| Formula | Space group | Case | Functional | Remark | Result |
|---|---|---|---|---|---|
| a-In-Ga-O (cation ratio In:Ga = 2:1) | - | O atom (bonded to 2 In and 1 Ga; to 3 In and 1 Ga without the defect; 3.53 Å from the defect) at interstitial H (charge -1; as a hydroxyl; nearest metals Ga at 2.5 Å, In at 2.6 Å, In at 2.7 Å, Ga at 2.8 Å and In at 3.5 Å) | HSE06 on r2SCAN geometries | such values missed their lab check; a learned potential made the glass; it may ionize in a larger cell; metals trap two of the electrons, and in HSE06 such forms are almost never as stable as charge +1 | quadrupole coupling C_Q of ¹⁷O 5.80 MHz |
| gaseous InEt | - | name: ethylindium | G0W0@ωB97X-D3(BJ)//ωB97X-D3(BJ) | not checked against measurements | binding energy of occupied level 8 (counted from the highest, with levels of like energy grouped) 23.4 eV; binding energy of occupied level 9 (counted from the highest, with levels of like energy grouped) 23.9 eV; binding energy of occupied level 10 (counted from the highest, with levels of like energy grouped) 24.0 eV |
| K_Ta in a-Ta39Al14N47 | - | sample mean, one value per site | RPBE on r2SCAN geometries | not checked against measurements; a learned potential made the glass; other atoms move most in some hops; some hops don't start from their lowest state; sites were chosen for an easy hop of the host's atom | barrier to hop into a neighbouring Ta vacancy 0.51 eV |
| Ru(C6H6)(chd) adsorbed on Ru(10-15) precovered with 5.9 O per nm² | - | 1.69 nm² cell, chd: 1,3-cyclohexadiene | optB88-vdW//rev-vdW-DF2 | the same calculation in rev-vdW-DF2 missed its lab check on clean surfaces; the layer rearranges into a higher form than its reference, and a lower one may exist; an adsorbate's ring lies on the surface, and has nearly left its metal; the search may have missed a lower arrangement of the layer | adsorption energy (negative if bound) -3.19 eV |
| amorphous oxide with a metal composition of In:Ga:Zn = 3:2:1 | - | O atom (neighbours Ga at 1.80 Å (which has 4 O), Ga at 1.88 Å (5 O), Ga at 1.96 Å (6 O)), no defects, quench #2, broadening = 1 eV, energy calibrated to expt. ZnO peak | LAK with a full core hole on r2SCAN geometries | such values missed their lab check; a learned potential made the glass | onset of the O K-edge absorption (where the cross-section reaches 0.25 Mb) 532.88 eV; centroid of the O K-edge absorption (over 528 to 548 eV) 538.97 eV; peak energy of the O K-edge absorption (1st of 3 peaks) 536.0 eV; peak energy of the O K-edge absorption (2nd of 3 peaks) 537.9 eV; peak energy of the O K-edge absorption (3rd of 3 peaks) 541.5 eV |
| Ti5Si3 | P63/mcm | Cr migration by the interstitial mechanism | r2SCAN | - | magnetic moment of Cr (in the lowest state) 2.37 μB; relaxation volume (in the lowest state) 12.6 Å³; shortest Cr-Ti distance (in the lowest state) 2.19 Å |
| diamond(111), with one H on each top C atom, after replacing 13.7 H per nm² by Cl | - | surface unit cell of 0.88 nm² | RPBE//r2SCAN+rVV10 | r2SCAN+rVV10 missed its lab check on level shifts; this coverage is unstable against its neighbours, or a lower structure was missed | shift of the vacuum level from the unmodified surface (against the potential deep in the slab) 3.28 eV |
| ordered Mg0.25Zn0.75Se | P-43m | carbon substitutional on zinc (CZn), atomically ordered alloy | r2SCAN | - | distance from the C atom to its nearest neighbour, Se (charge -3) 1.89 Å; displacement of the C atom from the lattice site (charge -3) 2.40 Å |
| a-In-Zn-O (cation ratio In:Zn = 1:2) | - | In atom (bonded to 5 O; 3.39 Å from the defect) at an O vacancy (charge +2; the missing O was bonded to 1 In and 3 Zn; nearest metals Zn at 1.8 Å, In at 2.5 Å, Zn at 2.5 Å, Zn at 2.6 Å and In at 3.3 Å) | r2SCAN | not checked against measurements; a learned potential made the glass; includes a lasting rearrangement of the glass; without the cell's charged background, about 0.2 eV higher per unit of positive charge; with the core hole its sign may differ | initial-state In 1s binding-energy shift (relative to its element's mean in the defect-free film) 0.36 eV; initial-state In 1s binding-energy shift (relative to the same atom without the defect) 0.42 eV |
| T-phase (P4mm) PbZr0.5Ti0.5O3 (001) layer between two grounded Pt (001) contacts | - | 16 cation planes thick, ending in (Zr,Ti)O2 below and PbO above, ordered alloy, fcc Pt strained to fit the film, abrupt single-domain model, polarized toward the top interface | LDA on r2SCAN+rVV10 geometries | not checked against measurements | out-of-plane electric field in the film (negative if it opposes the polarization) -0.7 MV/cm |
| monoclinic ZrO2 | P21/c | Cl on O's site next to a vacancy of O, charge 0, spin 1/2, on the O site with 3 Zr at a mean 2.09 Å and the O site with 3 Zr at a mean 2.09 Å, about C1 symmetry, nucleus: Zr with 7 O at 2.06 to 2.25 Å, 3.36 Å from the atom with the most spin | PBEsol on HSE06 geometries | not checked against measurements | quadrupole coupling eQVzz/h of ⁹¹Zr -27.8 MHz |
| isolated Au adatom on strained Ta(110) (in-plane ε_xx = ε_yy = −3%) | - | - | transition-state theory on r2SCAN+rVV10 | not checked against measurements | rate per path of hopping in the easiest direction (25 °C) 68000 s⁻¹; rate per path of hopping in the easiest direction (100 °C) 1.8e+06 s⁻¹; rate per path of hopping in the easiest direction (250 °C) 7.8e+07 s⁻¹; rate per path of hopping in the easiest direction (400 °C) 6.3e+08 s⁻¹ |
| Al2O3 on (001)-oriented Si | - | Si atom (bonded to 1 H at 1.51 Å, 1 O at 1.67 Å and 2 Si at 2.35 to 2.37 Å; bonded to the added H; 0.5 Å into the Si from the interface) at an O vacancy with added 2 H (charge 0; 0.2 Å into the Si from the interface) in a stack | r2SCAN ΔSCF on HSE06 geometries | atoms' shifts narrowly missed their lab check; one small model of the interface; includes a wider rearrangement of the stack; the frozen core made Si's shifts 12% too large in test molecules | core-level Si 2p binding-energy shift (relative to the mean line inside the Si without the defect) 1.24 eV |
| amorphous SiO2 terminated with free OH groups at 1.4 per nm² | - | etch step (*O)3Si(OH) + HCl(g) → (*O)2SiCl(OH) + *OH (HCl breaking the Si-O back bond), Si site, reactant r(Si-O) = 1.62, 1.63, 1.65, 1.66 Å, rupture of the 1.66 Å bond, A_cell = 1.45 nm² | HSE06-D3(BJ)//r2SCAN+rVV10 | one patch of a glass that a learned potential made; one site of one small amorphous model; the surface is metastable, as it has a lower form | calculated gap of the thin slab with its surface states (before the step) 6.90 eV; highest occupied level of the slab (before the step, relative to vacuum) -8.95 eV; lowest unoccupied level of the slab (before the step, relative to vacuum) -2.05 eV; calculated gap of the thin slab with its surface states (at the transition state) 5.85 eV; calculated gap of the thin slab with its surface states (with the products adsorbed) 7.13 eV |
| polar Pca2₁ phase of ZrO2 with 6.25 cat.% Sr and 12.5 cat.% Nb | - | zero external stress, random alloy modelled by one Zr26Nb4Sr2O64 SQS | r2SCAN+rVV10 | - | mean Bader charge of Nb 2.87 e; mean Bader charge of Zr 2.69 e; mean Bader charge of Sr 1.59 e; mean Bader charge of O -1.32 e |
| OH/H-terminated GaAs(110) (OH on every top Ga, H on every top As) | - | etch step *Ga + *OH + HCl(g) → *Ga-Cl + H2O(g) (HCl turning OH into H2O), surface unit cell of 1.35 nm² | ωB97M-V//r2SCAN+rVV10 | not checked against measurements; a higher saddle may lie on the way; the saddle covers only a later part of the step; the surface is metastable, as it has a lower form | activation barrier (from the start of the path) 0.01 eV; transition-state energy (relative to the separated reactants) -0.71 eV; overall barrier (largest rise from any state to a later one, desorption included) 0.40 eV |
| Ta_2/ZnO(10-10) (wurtzite, bare surface) | - | most stable isomer identified, with any surface reaction | r2SCAN+rVV10 | this method missed its lab check; may include a change of the surface itself; it reacts with the surface, and a lower structure may well be missing | binding energy per atom against isolated adatoms (positive if bound) 0.05 eV |
| CH3CHO adsorbed on the Ni (111) facet | - | - | optB88-vdW//rev-vdW-DF2 | the same calculation in rev-vdW-DF2 missed its lab check on binding energies | harmonic free energy of adsorption at 10 Pa (200 °C) 0.44 eV; harmonic free energy of adsorption at 10 Pa (300 °C) 0.71 eV; harmonic free energy of adsorption at 10 Pa (400 °C) 0.98 eV |
| H transport along the Σ11 (113)/[1-10] symmetric tilt grain boundary in face-centred cubic Cu | - | - | PBEsol | the same calculation in r2SCAN missed its lab check | migration barrier of the interstitial H (along [1-10]) 0.34 eV; migration barrier of the interstitial H (along [33-2]) 0.38 eV |
| monoclinic hafnium oxide | P2_1/c | tin–hydrogen defect pair (Sn_Hf–H_i), total spin moment of 0 μB in the -1 charge state and 1 μB in the -2 charge state, with a metastable structure in the -2 charge state | HISS | one charge is never the lowest (negative U); the pair isn't bound at some charges; such values missed their lab check | relaxation energy (charge -1, from the geometry of charge -2) 1.54 eV; Huang Rhys factor (charge -1, from the geometry of charge -2) 29; effective phonon energy (charge -1, along the -1/-2 configuration coordinate) 49 meV; effective phonon energy (charge -2, along the -1/-2 configuration coordinate) 40 meV |
| a-In-Ga-O (cation ratio In:Ga = 1:2) | - | In atom (bonded to 6 O; 3.51 Å from the defect) at an O vacancy (charge +2; the missing O was bonded to 2 In and 1 Ga; nearest metals Ga at 2.2 Å, In at 2.5 Å, Ga at 2.5 Å, In at 2.9 Å and In at 3.5 Å) | HSE06 on r2SCAN geometries | such values missed their lab check, which had only other elements; a learned potential made the glass | quadrupole coupling C_Q of ¹¹⁵In -126 MHz |
| the aqueous oxidation of the Ge-Ge bond of GeH(GeH3)2-GeH3 (a cluster model of germanium) by H2O2 with HF | - | 3 further explicit waters, etchant at 1 mol/L, its parts already together, one-step oxidation | ωB97M-V/C-PCM//B3LYP-D4 | this method missed its lab check; B3LYP-D4 and ωB97M-V disagree, so the saddle may be misplaced; probably too high, as this functional overestimates saddles with a long O-O bond; ωB97M-V's barriers for Ge and SiGe are far above those from measured etch rates | Gibbs energy barrier at 25 °C (largest rise from the reactants or any minimum reached first) 164.6 kJ/mol; log10 of the Eyring rate per bond in s⁻¹ (25 °C, 1 mol/L of preassociated etchant) -16.0 |
| amorphous oxide with a metal composition of In:Ga:Zn = 5:1:3 | - | O atom (bonded to 2 In and 2 Zn; 3.56 Å from the defect) at interstitial H (charge -1; as a hydroxyl; nearest metals Zn at 2.4 Å, Zn at 2.5 Å, In at 2.7 Å, In at 3.0 Å and Zn at 3.1 Å) | LAK on r2SCAN geometries | such values missed their lab check; a learned potential made the glass; it may ionize in a larger cell; metals trap two of the electrons, and in HSE06 such forms are almost never as stable as charge +1 | quadrupole coupling C_Q of ¹⁷O 3.14 MHz |
| ZnO (P63mc) with As on 6.25% of the Zn sites (2.6×10²¹ cm⁻³) | - | periodic array of neutral dopants, at the undoped r2SCAN lattice, site symmetry m, no spin-orbit coupling | LAK on r2SCAN geometries | the same calculation in HSE06 missed its lab check | optical effective mass along c (undoped host with as many electrons in rigid bands) 0.567 m_e; optical effective mass perpendicular to c (undoped host with as many electrons in rigid bands) 0.586 m_e |